* CrSBr [#59], nanosheet, 2 monolayers: DFT (LDA) electron affinity 5.64 eV
* η-AuSn4 [#68], (001) surface plane, t_film = 13.0 Å: DFT-PBE density of states within about 0.2 eV of the Fermi level 0.549 states/eV per atom
* BiSbSe2Te [C2/m]: SevenNet-0+D3(BJ) (machine-learned potential) formation energy -0.29 eV/atom
* SrNi2Ge2 [I4/mmm], (101) surface, 7.7 Å film: DFT-PBE (remark: doubtful: it includes the strain energy of another functional's geometry) surface energy 0.95 J/m2